Calculated properties

When Fe3Co3Ni2 in Pmmm is calculated with GGA-PBEsol, the formation enthalpy is 0.0 eV atom⁻¹.
We ran GGA-PBEsol on WMo2CrN4 in P3m1 (-1.5% biaxial strain in the (0001) plane) (remark: doubtful) and found that its electronic density of states near the Fermi level (within about 0.2 eV) is 0.475 states/eV per atom.
We ran LDA on BiGaO2Te in I4mm and found that its ρ is 8.688 g cm⁻³, its mean nearest-neighbour distance is 2.321 angstrom, its length of lattice vector a is 3.685 angstrom, its lattice parameter c is 12.34 angstrom and its average distance from the Ga site to its 4 nearest neighbors is 2.035 angstrom.
When CrTiNbN3 in P3m1 (-3% biaxial strain in the (0001) plane, other dimensions held) is calculated with GGA-PBE, the mean nearest-neighbour distance is 2.074 angstrom, the minimum distance from Cr to its nearest neighbors is 2.024 angstrom and the distance from chromium to the furthest atom in its first coordination sphere is 2.050 angstrom.
When TiSi3O8 in P3m1 is calculated with MACE-MPA-0 (machine-learned potential), the atomic volume is 19 Å³/atom.
When InSe (indium(II) selenide) in P6_3/mmc (hexagonal wurtzite as starting point) is calculated with PBE+D3(BJ), the elastic stiffness coefficient c44 is 17.37 GPa and the total-energy difference E − E_P63/mmc is 161.7 meV atom⁻¹.
We ran MACE-MPA-0 (machine-learned potential) on L11 NiCu in R-3m (at 1.5 GPa) and found that its lowest zone-center optical phonon frequency (negative if imaginary) is 122.2 1/cm.
When Si5C3 in P-43m (ε_biax = +3% in the (001) plane) is calculated with PBEsol+D3, the lowest zone-center optical phonon frequency (negative if imaginary) is 241.1 1/cm.
We ran PET-OMAD-S (machine-learned potential) on a 2D sheet of Ga2SeS (in-plane εxx = εyy = +0.5%) and found that its E(ε) − E(0) is 0.420 meV atom⁻¹ and its average in-plane stress σ2D (+ tensile, − compressive) is 0.459 N/m.
We ran GGA-PBEsol on AgNO3 in R3c (-1% uniaxial strain along [0001]) and found that its E(ε) − E(0) is 0.156 meV atom⁻¹ and its uniaxial tensile stress (negative in compression) is -0.196 GPa.
When BaCaNb2O6 in P4/mmm (-4.5% biaxial strain parallel to (001), zero out-of-plane strain) is calculated with GGA-PBEsol, the E(ε) − E(0) is 90.43 meV atom⁻¹ and the average in-plane stress (tensile positive) is -27.70 GPa.
When W5Ge3 in P6_3/mcm is calculated with GGA-PBEsol, the electronic density of states near the Fermi level (within about 0.4 eV) is 0.692 states/eV per atom, the arithmetic mean of the Voigt and Reuss shear moduli is 86.29 GPa, the E_VRH is 232.5 GPa, the elastic stiffness coefficient c11 is 392.8 GPa, the elastic stiffness coefficient c12 is 224.2 GPa and the elastic stiffness coefficient c13 is 157.2 GPa.
When TiPt2Se6 in P-3m1 is calculated with r2SCAN+rVV10, the electronic density of states near the Fermi level (within about 0.2 eV) is 0.224 states/eV per atom.
When NbMo2ReS8 in P3m1 (+3% biaxial strain parallel to (0001), zero out-of-plane strain) is calculated with rev-vdW-DF2, the mean nearest-neighbour distance is 2.444 angstrom, the minimum distance from Re to its nearest neighbors is 2.404 angstrom and the distance from rhenium to the furthest atom in its first coordination sphere is 2.413 angstrom.
We ran MACE-MPA-0 (machine-learned potential) on Pb2SnNbO6 in P4/mmm and found that its lowest zone-center optical phonon frequency (negative if imaginary) is -83.15 1/cm.
We ran GGA-PBE on YFe3 in R-3m (ε_biax = -0.8% in the (0001) plane) and found that its atomic volume is 15 Å³/atom.